Simulation summary

| compound | system | method | remark | result |
|---|---|---|---|---|
| gas-phase reaction SiHCl3 → SiCl3 + H | - | ωB97M-V//PBE0-D3(BJ) in PySCF | - | DH_298 (bond dissociation enthalpy) 388.1 kJ/mol |
| gas-phase reaction Ti(NMe2)3(SMe) → Ti(NMe2)3 + SMe | - | r²SCAN-D4//PBE0-D3(BJ) | not checked against measurements | DH_298 (bond dissociation enthalpy) 336.6 kJ/mol |
| gas-phase reaction Bi(SiH3)3 → Bi(SiH3)2 + SiH3 | - | r²SCAN-D4//PBE0-D3(BJ) | not checked against measurements | DH_298 (bond dissociation enthalpy) 205.9 kJ/mol |
| the gas-phase reaction Ge(dmap)2 → Ge(dmap) + dmap | dmap: 1-dimethylamino-2-propoxo | ωB97M(2)//PBE0-D3(BJ) | not checked against measurements | DH_298 (bond dissociation enthalpy) 411.3 kJ/mol |
| gas-phase reaction CCl → C + Cl | - | ωB97M-V//PBE0-D3(BJ) | - | DH_298 (bond dissociation enthalpy) 408.3 kJ/mol; Gibbs free energy of reaction at 298 K and 1 bar 379 kJ/mol; Gibbs free energy of reaction at 500 K and 1 bar 358 kJ/mol; Gibbs free energy of reaction at 700 K and 1 bar 337 kJ/mol |
| gas-phase reaction ScCp2(OEt) → ScCp2 + OEt | - | ωB97M(2)//PBE0-D3(BJ) | not checked against measurements | DH_298 (bond dissociation enthalpy) 451.5 kJ/mol |
| gas-phase reaction WCp(CO)2(NO) → WCp(CO)(NO) + CO | - | CCSD(T)//PBE0-D3(BJ) | a ground state's spin is unsure | DH_298 (bond dissociation enthalpy) 240.3 kJ/mol |
| the gas-phase reaction In(MeCp)3 → In(MeCp)2 + MeCp | - | PBE0-D3(BJ) | not checked against measurements; a species has a lower, rearranged form | DH_298 (bond dissociation enthalpy) 193.7 kJ/mol; reaction entropy change at 298 K, 1 bar 218 J/(mol K) |
| gas-phase reaction CoCp(C4H6) → Co(C4H6) + Cp | C4H6: butadiene | CCSD(T)//PBE0-D3(BJ) | not checked against measurements; a ground state's spin is unsure; a large T1 diagnostic | DH_298 (bond dissociation enthalpy) 475.4 kJ/mol |
| gas-phase reaction Ru(Me-amd)2(CO)2 → Ru(Me-amd)(CO)2 + Me-amd | Me-amd: N,N'-dimethylacetamidinato | r²SCAN-D4//PBE0-D3(BJ) | not checked against measurements | DH_298 (bond dissociation enthalpy) 290.0 kJ/mol |
| gas-phase reaction Si(OSiMe3)4 → Si(OSiMe3)3 + OSiMe3 | - | r²SCAN-D4//PBE0-D3(BJ) | not checked against measurements | DH_298 (bond dissociation enthalpy) 573.6 kJ/mol |
| gas-phase reaction RuBr2 → RuBr + Br | - | PBE0-D3(BJ) | not checked against measurements; spin-orbit coupling is treated only roughly | DH_298 (bond dissociation enthalpy) 341.4 kJ/mol; reaction entropy change at 298 K, 1 bar 126 J/(mol K) |
| gas-phase reaction InMe2(dmae) → InMe2 + dmae | dmae: 2-dimethylaminoethoxo | PBE0-D3(BJ) | not checked against measurements | DH_298 (bond dissociation enthalpy) 365.5 kJ/mol; reaction entropy change at 298 K, 1 bar 208 J/(mol K) |
| gas-phase reaction ZnH(OiPr) → ZnH + OiPr | - | ωB97M-V//PBE0-D3(BJ) | not checked against measurements; unsure, as CCSD(T) disagrees | DH_298 (bond dissociation enthalpy) 369.8 kJ/mol; Gibbs free energy of reaction at 298 K and 1 bar 324 kJ/mol; Gibbs free energy of reaction at 500 K and 1 bar 291 kJ/mol; Gibbs free energy of reaction at 700 K and 1 bar 258 kJ/mol |
| gas-phase reaction CoCp(chd) → CoCp + chd | chd: 1,3-cyclohexadiene | CCSD(T)//PBE0-D3(BJ) | not checked against measurements; a large T1 diagnostic; the program warned about an electronic state | DH_298 (bond dissociation enthalpy) 330.1 kJ/mol |
| the gas-phase reaction In(NH2)2(NMe2) → In(NH2)(NMe2) + NH2 | - | ωB97M-V//PBE0-D3(BJ) | not checked against measurements | DH_298 (bond dissociation enthalpy) 302.9 kJ/mol; Gibbs free energy of reaction at 298 K and 1 bar 255 kJ/mol; Gibbs free energy of reaction at 500 K and 1 bar 222 kJ/mol; Gibbs free energy of reaction at 700 K and 1 bar 189 kJ/mol |